When an O atom (bonded to 1 In and 2 Ga; 3.48 Å from the defect) at interstitial H (charge -1; as a hydroxyl; nearest metals Zn at 2.4 Å, Ga at 2.5 Å, Ga at 2.7 Å, Zn at 2.9 Å and Zn at 2.9 Å) in amorphous InGaZnO4 is calculated with LAK on r2SCAN geometries (remark: such values missed their lab check; a learned potential made the glass; it may ionize in a larger cell; metals trap two of the electrons, and in HSE06 such forms are almost never as stable as charge +1), the electric quadrupole coupling constant C_Q of the O-17 nucleus is 4.68 MHz. We ran ωB97M-V/SMD//B3LYP-D4 on INT2 for Ga–O bond cleavage in Ga(OH)2(H2O)-OGa(OH)2(H2O) (Ga2O3 cluster model) by aqueous HF2⁻ (3 further explicit waters, etchant at 1 mol/L, a path on which the metal first binds the new group; at this point: with the bond whole and a new group other than water on the metal) and found that its Ga(central)–O(leaving) Wiberg index is 0.48, its IAO partial charge of the central Ga is 1.39 e and its leaving O atom charge (IAO) is -0.83 e. When the reaction B2* → 2 B* on Al/Ni-terminated NiAl(110) is calculated with rev-vdW-DF2 (remark: the saddle has no imaginary mode on a rigid slab; the surface itself rearranges), the B···B distance in the TS, breaking bond is 2.53 Å, the q_ads(TS), net Bader charge is -1.98 e and the ZPE correction to the forward barrier is -0.03 eV. When the reaction Si-O + HCl → Si-Cl + H-O of one molecule with one Si-O bond in H-free a-SiO_xC_y with 9 at.% C (cell composition Si42C10O64) (one bond selected for low ETS, r = 1.65 Å, θ(Si–O–Si) = 92°, nearest neighbors of attacked Si: 3 O and 1 C, of leaving O: 2 Si) is calculated with PBE0-D3(BJ) on r2SCAN+rVV10 geometries (remark: barely checked against measurements; the glass is a bond-switching model; probably about 0.2 eV too low, to judge by coupled cluster on molecules; the highest of 2 saddles), the relative TS energy ΔETS (w.r.t. the gas-phase reactant and guest-free glass) is 0.13 eV and the reaction barrier measured from the molecule's most stable state beside the bond is 0.67 eV. We ran transition-state theory on HSE06-D3(BJ)//r2SCAN+rVV10 on the etch step (*Ge)(*Si)(*SiH)SiH + HCl(g) → (*Si)(*SiH)SiHCl + *GeH (HCl breaking the Si-Ge back bond; Ge in place of one of the site's Si neighbours) on Si(100)-(2×1):H with one H on each dimer atom (1.18 nm² supercell) (remark: r2SCAN+rVV10 missed its lab check on barriers; a lower path may exist) and found that its log10 of the rate of passing over the activation barrier in s⁻¹ per available site, gas reactant at 1 Torr, 25 °C is -17.1, its log10 of the rate of passing over the activation barrier in s⁻¹ per available site, gas reactant at 1 Torr, 250 °C is -8.4, its log10 of the rate of passing over the activation barrier in s⁻¹ per available site, gas reactant at 1 Torr, 600 °C is -3.6, its log10 of the rate constant (s⁻¹) from the adsorbed state at 25 °C is -11.3 and its log10 of the rate constant (s⁻¹) from the adsorbed state at 250 °C is -1.4. We ran ωB97M(2)//PBE0-D3(BJ) on the gas-phase reaction SiH3(NEt2) + HF → SiH2F(NEt2) + H2 and found that its reaction enthalpy at 298 K is -145.0 kJ/mol. We ran r2SCAN on a substitutional nitrogen impurity at the oxygen site next to a hydrogen interstitial defect in bixbyite Sc2O3 (charge 0, C1 symmetry, atom: the defect's N, with 1 H and 4 Sc as neighbours) and found that its highest single-atom vibrational wavenumber with all other atoms frozen is 959 cm^-1, its Einstein wavenumber along the intermediate principal axis (all other atoms fixed) is 573 cm^-1 and its ν̃_E (softest axis, all other atoms fixed) is 434 cm^-1. When dissolved Mo in TaC (Fm-3m) (rich limits set by the pure elements or spontaneous vacancies, ignoring other compounds) is calculated with RPBE on r2SCAN geometries (remark: the same calculation in r2SCAN missed its lab check; this route is in doubt), the Ta-rich equilibrium activation enthalpy of diffusion via V_Ta, with its most stable site as the zero of energy is 7.21 eV and the Q (V_Ta mechanism, equilibrium, C-rich, from the most stable site) is 6.80 eV. When an O atom (neighbours In at 2.13 Å (which has 5 O), In at 2.15 Å (6 O), In at 2.51 Å (6 O), In at 2.54 Å (6 O); 1.97 Å from the defect) at an O vacancy (charge +2; the missing O was bonded to 4 In; nearest metals In at 2.0 Å, In at 2.4 Å, In at 2.5 Å, In at 2.7 Å and In at 3.2 Å) in a-In2O3 (1 eV line broadening, absolute energy scale set by the measured peak of ZnO) is calculated with r2SCAN with half a core hole (remark: such values missed their lab check; a learned potential made the glass; includes a lasting rearrangement of the glass), the leading-edge position of the O K-edge XAS at σ_abs = 0.25 Mb is 531.11 eV, the absorption-weighted mean photon energy ⟨E⟩ at the O K edge from 528 to 548 eV is 537.69 eV, the energy position of peak 1 of 2 in the O K-edge X-ray absorption near-edge structure is 533.1 eV and the position of the 2nd of 2 oxygen K-edge absorption peaks is 536.5 eV. We ran r2SCAN+rVV10 on a gain peak (mostly the O-H stretch of OH bonded to Si) in the infrared difference spectrum (after less before, reacting groups only, field normal to the surface, 20 cm-1 line width) of the step Hf-O-H* + HfCl4 → Hf-O-HfCl3* + HCl (earlier: HfCl4 binds at O-H and loses Cl as HCl, then H2O replaces the grafted group's Cl with OH, releasing HCl (three times)) on OH-terminated α-cristobalite SiO2(101) with 4.9 single Si-OH groups per nm² (1.6 nm² surface cell) (remark: not checked against measurements; the product may have lower forms) and found that its IR intensity gain per cell, expressed as a single line of equal peak height is 11 km/mol. We ran ωB97X-D3(BJ) on the metathesis reaction RuOF4 + Al(CH3)3 → RuO(CH3)F3 + Al(CH3)2F in the gas phase and found that its d(Ru-F) for the reacting bond of reactant 1 is 1.83 Å, its Mayer bond order of the first reactant's reacting ruthenium–fluorine bond is 0.83, its first reactant's Hirshfeld charge on ruthenium is 1.00 e, its d(Al–C) of the reacting bond in the second reactant is 1.96 Å, its MBO of the reacting Al–C bond in reactant 2 is 1.05 and its Hirshfeld charge of the aluminum atom in the second reactant is 0.59 e. When the recoil ejection of Mo from the surface of Mo(110), with half a layer of O in threefold hollows (2×1) (kick along the outward normal to the Mo atom, which has 10 Mo-Mo and 1 Mo-O bonds to the surface and lies 1.20 Å below the highest atom, 1.12 nm² cell at 0 K) is calculated with r2SCAN+rVV10 on r2SCAN geometries (remark: the same calculation in r2SCAN missed its lab check on differences between elements' cohesive energies), the unrelaxed binding energy of Mo (cost of removal as a neutral atom, all atoms fixed) is 8.11 eV.